Computed values

With PBEsol, we obtain for the (0 0 1) surface of RaAg2SnSe4 [I222] (slab thickness = 8.5 Å) a surface formation energy of 0.27 J/m2.
Calculations on the neutral V_{Tl} defect (3-fold site) in Tl2CuAsO4 [P21] (supercell size: 32 atoms) with PBEsol yield a mean outward relaxation of the nearest neighbours around the defect of 0.249 angstrom and a maximum displacement of a host atom from its unrelaxed position of 0.499 angstrom.
With vdW-DF-C09, we obtain for the (10-11) surface of Y4Ir2Pd [R-3m] (slab thickness = 8.2 Å) an electron work function of 2.12 eV.
With rMS-RPBEl, we obtain for Ca5GaGe2 [I4/mcm] (remark: doubtful: the average over energy may be far from the value at the Fermi level itself, and can even change the other way) a near-Fermi-level density of states (DOS, window half-width ≈ 0.4 eV) of 0.598 states/eV per atom.
Calculations on Cs2IrCl4I2 [I4/mmm] with SCAN+rVV10 (remark: doubtful: it includes the strain energy of another functional's geometry) yield an E_f of -1.35 eV per atom.
Calculations on the Mg_{Sc} defect in ScZr3Ru4 [R-3m] (1-in-4 replacement) with r2SCAN yield a near-Fermi-level density of states (DOS, window half-width ≈ 0.4 eV) of 0.304 states/eV per atom.
Calculations on a neutral O vacancy (site 2 of 2) in ScGe2TaO8 [I-4] (24-atom cell, from the pure elements) with r2SCAN yield an E_form of 4.04 eV.
With PBEsol, we obtain for PdIn [C2/m] a near-Fermi-level density of states (DOS, window half-width ≈ 0.4 eV) of 0.366 states/eV per atom.
Calculations on the (1 1 0) surface of Sc2Cu2Sn [Cmmm] (slab thickness = 3.9 Å) with r2SCAN yield a surface formation energy of 1.53 J/m2.
With r2SCAN+SOC, we obtain for Hf6Zn5CoN2 [R-3m] (dopants far apart) (remark: doubtful: it includes the strain energy of another functional's geometry) a pair interaction energy E_int (negative values indicate attraction) of -0.138 eV.
Calculations on the Sb_{P} defect in K4BeP2 [R-3m] (1-in-14 replacement) with HSE06 yield a calculated maximum gap around the Fermi energy of 1.788 eV and a calculated energy separation between the highest filled and lowest empty states of 1.788 eV.
Calculations on the Bi_{Ge} defect in Pd3PtGe2 [C2/c] (1-in-8 replacement) with r2SCAN yield a near-Fermi-level density of states (DOS, window half-width ≈ 0.4 eV) of 0.279 states/eV per atom.
Calculations on the H_{O} defect (site 3 of 4) in YLuGe2O7 [C2] (1-in-21 replacement) with r2SCAN+rVV10 yield a calculated maximum gap around the Fermi energy of 2.699 eV and a calculated energy separation between the highest filled and lowest empty states of 0.574 eV.
With r2SCAN, we obtain for Fe6Al2GaB6 [C2/m] a D_calc of 6.380 g/cc, an average nearest-neighbour interatomic distance of 1.999 angstrom, a lattice constant a of 6.430 angstrom, a b-axis length of 10.92 angstrom, a c lattice constant of 4.078 angstrom and a lattice parameter β (conventional cell) of 107.9 deg.
Calculations on the (1 1 0) surface of PdNi4 [I4/mmm] (slab thickness = 9.0 Å) with PBEsol yield a near-Fermi-level density of states (DOS, window half-width ≈ 0.2 eV) of 1.688 states/eV per atom, a spin polarisation near the Fermi level of -77.22 % and a largest atomic spin magnetic moment of 0.815 Bohr magnetons.
With HSE06, we obtain for Nb8Ir [Fmmm] (remark: doubtful: it includes the strain energy of another functional's geometry) an E_f of -0.23 eV per atom.
Calculations on the (11-20) surface of WMoCr [P3m1] (4.3 Å film) with r2SCAN yield an electron work function of 4.60 eV.
With LDA, we obtain for Bi substituting for W (next to 5 S and 1 Te) in a sheet of W2S3Te (1 in 12) (remark: doubtful: it includes the strain energy of another functional's geometry) a substitutional energy of 5.04 eV.
Calculations on Sc2In2GaN5 [Immm] with HSE06 yield a calculated maximum gap around the Fermi energy of 2.010 eV and a calculated energy separation between the highest filled and lowest empty states of 2.010 eV.
With r2SCAN, we obtain for the Sr_{Na} defect in Na2H6PtO6 [P-3] (doped with 25% strontium) a cell spin magnetic moment of 1 Bohr magnetons and a largest atomic spin magnetic moment of 0.620 Bohr magnetons.
Calculations on CsVSe2 [C2/c] with PBEsol yield a near-Fermi-level density of states (DOS, window half-width ≈ 0.2 eV) of 0.578 states/eV per atom, a spin polarisation near the Fermi level of -50.87 %, a polycrystalline shear modulus in the Voigt-Reuss-Hill approximation of 8.05 GPa, a modulus of elasticity (Hill average) of 20.99 GPa, a largest atomic spin magnetic moment of 0.383 Bohr magnetons and a Poisson's ratio (Voigt–Reuss–Hill average) of 0.305.
With r2SCAN, we obtain for NbPtCu2Ni2 [Imm2] a V/N of 12.5 Å3/atom.
Calculations on AcZn2VN4 [I-42m] with r2SCAN+rVV10 yield a calculated maximum gap around the Fermi energy of 1.447 eV and a calculated energy separation between the highest filled and lowest empty states of 1.447 eV.
Calculations on the neutral C_{i} defect in Fe7B3 [P63mc] (Fe-rich environment, 40 atoms per supercell) with OFR2 (remark: doubtful: it includes the strain energy of another functional's geometry) yield an E_form of 0.74 eV.